Task: estimate the LAK ΔSCF on r²SCAN geometries result for a Zn atom (neighbours O at 1.99, 2.00, 2.05 and 2.05 Å; nearest metal Zn at 2.94 Å) in a-InGaZnO4 obtained at a quenching rate of 270 K ps⁻¹ (quenched sample no. 4, free of defects) (remark: not checked against measurements; a learned potential made the glass).
Answer: EB(Zn 2p) − ⟨EB(Zn 2p, defect-free film)⟩ 0.11 eV